Calculated properties

| formula | symmetry | method | resistivity from phonons at 300 K (in the basal plane) [μΩ cm] | resistivity from phonons at 300 K (along c) [μΩ cm] | electron-phonon coupling constant λ | electrons' mean free path at 300 K [nm] |
|---|---|---|---|---|---|---|
| HfZrInGa | P4mm | r2SCAN | 14.22 | 54.00 | 0.337 | 7.671 |